Within DFT-r2SCAN, MgK$_{2}$C$_{2}$O$_{6}$ (space group R$\bar{3}$m) is found to have a minimum optical phonon frequency ω$_{min}$ at the Γ point (imaginary modes negative) of 83.80 cm^-1.
Ga3AlAs2P2 (space group Pmm2) was studied in DFT-r2SCAN, where its heat of formation equals -0.53 eV/atom.
Within DFT-PBEsol, Zn$_{3}$MgO$_{4}$ (space group Pmm2) is found to have a heat of formation of -1.76 eV/atom.
KHI2 (space group I4/mcm) was studied in DFT-HSE06, where its elastic stiffness c13 equals 4.18 GPa, its elastic stiffness c33 equals 11.99 GPa, its elastic stiffness c44 equals 3.12 GPa, its Poisson's ratio (Voigt–Reuss–Hill average) equals 0.277, its polycrystalline longitudinal sound velocity equals 2.144 km s⁻¹ and its v$_{t}$ (polycrystal) equals 1.191 km s⁻¹.
Ra$_{4}$As$_{3}$PH$_{4}$ (space group R3m) was studied in TM, where its volume equals 27.4 Å³ per atom.
Within r²SCAN+rVV10, VZrS$_{3}$Te (space group P3m1) is found to have a magnetic moment per atom of 0.20 μB per atom.
MnPdPt2O6 (space group Cmmm) was studied in HISS (remark: not the ground state), where its maximum local spin moment equals 4.518 Bohr magnetons and its enthalpy of mixing ΔH$_{mix}$ from the Cmmm end members MnPt$_{3}$O$_{6}$ and MnPd$_{3}$O$_{6}$ equals -80.22 meV/atom.
Within DFT-r2SCAN, TiLa$_{2}$SrO$_{6}$ (space group C2/m) is found to have a hole effective mass m$_{h}$* harmonically averaged over directions of 1.653 m₀.